With MACE-MPA-0+D3(BJ) (machine-learned potential), we obtain for Ba<sub>4</sub>PBr<sub>5</sub> [Immm, no. 71] a Debye characteristic temperature from elastic data of 162.8 K.
Calculations on the (110) ordered Ba<sub>0.5</sub>Sr<sub>1.5</sub>Zn surface [P4mm, no. 99] (11.1 Å thin film) with r2SCAN+SOC yield an E<sub>vac</sub> − E<sub>F</sub> of 2.62 eV.
Calculations on the (100) In<sub>4</sub>AlPAs<sub>4</sub> surface [I-4m2, no. 119] (4.2 Å thin film) with HISS yield a CBM depth below vacuum of 3.38 eV.
With HSE06, we obtain for neutral antisite aluminum on the gold sublattice (13-fold site) in MgAu<sub>8</sub>Al<sub>2</sub> [P-1, no. 2] (33-atom simulation cell) a N(E) within ~0.4 eV of E<sub>F</sub> of 0.199 states/eV per atom.